When a surface Ir atom (bonded to 9 Ir, and to C of the adsorbate; 0.2 Å above the adsorbate-free surface's top heavy atom; one of 2 alike) beside intact adsorbed benzotriazole on bare Ir(111) slab (surface coverage 0.98 nm⁻²) is calculated with PBEsol ΔSCF on r2SCAN+rVV10 geometries (remark: its lab check passed, but had no case like this), the Ir 4f7/2 binding energy (referenced to the Fermi level, calibrated to one measured line) is 60.42 eV and the Ir 4f7/2 CLS relative to the substrate component is -0.39 eV.